Calculated properties

Cs4TlCl5 (I4)
functional: r²SCAN+SOC
atomic volume: 41.0 A^3/atom

Pd<sub>2</sub>NbZr<sub>3</sub> (P4/mmm, no. 123)
functional: HSE06
atomic volume: 19.1 A^3/atom